Calculated properties

CaGa [Cmcm] (r2SCAN structure, axes a < c < b) was studied in PBEsol (remark: the lattice has imaginary phonons at 295 K in one or more functionals), where its ρ₀λ product along a (constant mean free path approximation) equals 9.57 ×10⁻¹⁶ Ω m², its resistivity–mean free path product for transport along b, constant-λ approximation equals 32.0 ×10⁻¹⁶ Ω m², its resistivity–mean free path product for transport along c, constant-λ approximation equals 27.6 ×10⁻¹⁶ Ω m² and its constant-mean-free-path ρλ (harmonic mean over the three principal axes) equals 17.4 ×10⁻¹⁶ Ω m².
Within PBEsol, PdIrB [Fdd2] (at the r2SCAN equilibrium geometry, lattice constants ordered c < a < b) is found to have a ρ₀λ product along a (constant mean free path approximation) of 14.3 ×10⁻¹⁶ Ω m², a resistivity–mean free path product for transport along b, constant-λ approximation of 24.8 ×10⁻¹⁶ Ω m², a resistivity–mean free path product for transport along c, constant-λ approximation of 14.1 ×10⁻¹⁶ Ω m² and a constant-mean-free-path ρλ (harmonic mean over the three principal axes) of 16.5 ×10⁻¹⁶ Ω m².